Simulation summary

- Mn6Be7 in I4/mmm: r²SCAN formation enthalpy -0.12 eV atom⁻¹
- CeMg8Zn in C2/m: r²SCAN formation enthalpy -0.01 eV atom⁻¹
- Sr2Fe2O5 in C2/c: r²SCAN+rVV10 formation enthalpy -2.42 eV atom⁻¹ [measured: Sr2Fe2O5 (Ima2): formation enthalpy -509.6 kcal/mol (298 K)]
- MgVICl3 in P3m1: r²SCAN+U formation enthalpy -1.63 eV atom⁻¹
- CaTiN2 in I-42d: HSEsol formation enthalpy -1.51 eV atom⁻¹
- Na2MoO4 in Fd-3m: HSE06 formation enthalpy -2.07 eV atom⁻¹ [measured: formation enthalpy -1466 kJ/mol, or -2.171 eV/atom (298 K)]
- FeNi4P in Cmcm: r²SCAN formation enthalpy -0.22 eV atom⁻¹
- Co2F3 in R-3c: r²SCAN+U formation enthalpy -1.84 eV atom⁻¹
- IrTa3S6 in P63/mcm, no spin: r²SCAN formation enthalpy -1.06 eV atom⁻¹
- Al(OH)F2 in C2/c: r²SCAN formation enthalpy -2.94 eV atom⁻¹
- Rb2NiO3 in Cmcm: r²SCAN+rVV10 formation enthalpy -1.19 eV atom⁻¹
- CoRuP in P4/nmm: r²SCAN formation enthalpy -0.35 eV atom⁻¹
- Mo3As in Pm-3n: r²SCAN formation enthalpy -0.02 eV atom⁻¹
- FeCrO4 in Cmcm: r²SCAN formation enthalpy -1.77 eV atom⁻¹
- Lu2Co2AlSi3 in Cm: r²SCAN formation enthalpy -0.67 eV atom⁻¹
- Sr3MoO6 in R-3: r²SCAN formation enthalpy -2.84 eV atom⁻¹
- K4Ta3O8(OH)2 in Amm2: r²SCAN formation enthalpy -2.49 eV atom⁻¹
- ZnB2S4 in I-4: PBE formation enthalpy -0.49 eV atom⁻¹
- Sr2NbO3N in P21: r²SCANh formation enthalpy -2.70 eV atom⁻¹
- Li2S in P63mc: HSE06 formation enthalpy -1.36 eV atom⁻¹ [measured: Li2S (Fm-3m): formation enthalpy -446 kJ/mol (298 K)]
- LiOsWO6 in R3: HSE06 formation enthalpy -1.65 eV atom⁻¹
- Ta2ZnC in P63/mmc: r²SCAN formation enthalpy -0.45 eV atom⁻¹
- AgAuBr4 in P21/c: rev-vdW-DF2 formation enthalpy -0.19 eV atom⁻¹
- PNH3Cl3 in Pmn21: r²SCAN+D4 formation enthalpy -0.61 eV atom⁻¹